Computed values

| Compound | Theory | Valence offset (film less substrate) [eV] | Conduction offset (film less substrate) [eV] |
|---|---|---|---|
| CaWO4(001) (I41/a)/TlAlF4(001) (P4/mmm) | r2SCAN+rVV10 with HSE06 band edges | -1.37 | -1.05 |
| Pnma LaBO3(011) on P42/mnm ZnF2(101) | r2SCAN+rVV10 with HSE06 band edges | 3.05 | 3.63 |